{"compound": "rhombohedral LaMnCoGe", "space_group": "R3m", "method": "r²SCAN", "density of states N(E) averaged over approximately EF ± 0.4 eV [states/eV per atom]": 0.587, "spin polarisation in the vicinity of the Fermi level [%]": 11.89, "largest on-site spin moment [μ_B]": 2.860}
{"compound": "tetragonal ZrV2", "space_group": "I4_1/amd", "system": "Zr-site Hf (Hf_Zr), -1.2% equibiaxial strain parallel to (001), Hf doping level 25%", "method": "GGA-PBEsol", "density of states N(E) averaged over approximately EF ± 0.4 eV [states/eV per atom]": 1.833}
{"compound": "Ti2InC MAX phase", "method": "DFT-LDA", "density of states N(E) averaged over approximately EF ± 0.4 eV [states/eV per atom]": 0.354}
{"compound": "tetragonal ZrSnTe", "space_group": "P4/nmm", "system": "neutral vacancy on the Sn sublattice (VSn), 24 atoms/cell", "method": "RPBE", "density of states N(E) averaged over approximately EF ± 0.4 eV [states/eV per atom]": 0.380}